Relaxed structures from a DFT study of Si on La's site next to a vacancy of O in La2O3 (P-3m1); on the O site with 6 La at 2.73 Å and the O site with 4 La at 2.37 to 2.45 Å

They can include metastable forms, forms that only their symmetry keeps from distorting, and reference structures, such as a clean host or a free molecule. Many lattices were held, and may come from another functional. Learned potentials proposed many of the starting structures, and made any amorphous part.

A supercell with the defect (47 La, 71 O and 1 Si atoms, charge +3), relaxed in r2SCAN:
119
Lattice="0 13.6321 0 11.8057 -6.816 0 0 -6.816 -12.254" pbc="T T T"
O 9.672 -10.177 -12.16
O 5.932 -10.137 -12.249
O 3.928 -6.938 -12.245
O 1.978 -3.528 -12.183
O 9.864 -3.358 -12.219
O 11.747 -0.124 -12.224
O 0.086 0.022 -12.185
O 2.048 3.458 -12.157
La 3.979 2.263 -11.056
La 5.934 -7.892 -10.977
La 2.027 5.585 -10.815
La 9.846 -7.979 -10.727
La 0.029 -4.607 -10.721
La 3.895 -4.554 -10.748
La 7.85 -4.565 -10.713
La 9.918 -1.154 -10.654
La 1.966 -1.121 -10.711
La 5.87 -1.072 -10.71
La 0.046 2.254 -10.735
La 7.857 2.38 -10.692
O 1.986 -5.855 -10.052
O 9.831 -5.693 -10.124
O 0.004 -2.313 -10.104
O 3.938 -2.258 -10.093
O 7.855 -2.23 -10.145
O 7.773 -8.963 -10.011
O 5.875 -5.772 -10.012
O 2.153 1.218 -10.031
O 5.821 1.223 -9.999
O 9.777 1.157 -10.048
O 0.122 4.559 -9.972
O 4.095 4.449 -9.947
O 3.88 -4.496 -8.358
O 7.857 -4.485 -8.35
O 0.001 2.211 -8.359
O 9.834 -7.979 -8.263
O 0.083 -4.63 -8.334
O 9.894 -1.167 -8.253
O 1.943 -1.093 -8.287
O 5.892 -1.081 -8.287
Si 4.027 4.51 -8.272
O 7.809 2.371 -8.126
O 2.585 5.308 -8.061
O 5.393 5.316 -7.792
La 9.807 -5.666 -7.663
La 7.883 -2.252 -7.662
O 4.07 2.942 -7.744
La 5.846 -5.613 -7.612
La 0.02 -2.344 -7.648
La 3.907 -2.26 -7.641
La 5.878 1.117 -7.643
La 9.877 1.145 -7.643
La 1.991 1.215 -7.63
La 0.086 4.452 -7.566
La 7.861 4.66 -7.586
La 2.067 7.843 -7.611
O 7.766 -6.619 -6.328
O 3.895 0.161 -6.271
O 5.888 -3.4 -6.212
O 7.863 0.038 -6.16
O 10.077 3.262 -6.155
O 0.184 6.67 -6.202
O 1.945 -3.424 -6.101
O 9.887 -3.429 -6.133
O 11.722 -6.874 -6.044
O 1.6 3.146 -5.978
O 3.948 7.234 -6
O 7.583 4.406 -5.09
La 5.743 5.837 -4.787
La 9.805 -7.99 -4.702
La 7.856 -4.517 -4.664
La 5.924 -1.071 -4.681
La 3.725 2.25 -4.685
La 8.025 2.169 -4.693
La 11.721 -4.597 -4.57
La 3.9 -4.491 -4.597
La 9.888 -1.19 -4.606
La 1.865 -1.141 -4.631
La 1.939 5.648 -4.642
La 0.053 9.094 -4.617
O 5.883 1.292 -4.189
O 3.933 4.515 -4.095
O 9.719 -5.777 -3.963
O 7.876 -2.231 -4.014
O 3.932 -2.144 -4.036
O 9.931 1.067 -3.954
O 5.912 8.001 -3.955
O 11.798 -2.281 -3.869
O 1.909 1.085 -3.89
O 11.737 4.541 -3.943
O 1.961 7.9 -3.899
O 5.922 -1.032 -2.261
O 7.935 2.391 -2.293
O 5.989 5.609 -2.319
O 9.65 5.572 -2.293
O 7.869 -4.508 -2.205
O 1.907 -1.17 -2.169
O 3.89 2.251 -2.216
O 11.719 -4.588 -2.062
O 9.855 -1.126 -2.111
O 2.006 5.613 -2.141
O 0.014 9.091 -2.117
O 3.936 9.124 -2.093
La 5.936 1.241 -1.662
La 7.876 -2.26 -1.561
La 3.935 -2.194 -1.633
La 3.991 4.514 -1.585
La 5.945 7.908 -1.591
La 9.735 -5.746 -1.526
La 1.922 1.112 -1.495
La 9.855 1.15 -1.506
La 0.01 4.515 -1.472
La 11.713 4.553 -1.529
La 1.964 7.902 -1.542
La 7.83 4.55 -1.272
O 5.891 3.361 -0.069
O 7.794 6.84 -0.069
O 7.773 0.079 -0.039
O 4.042 6.832 -0.017
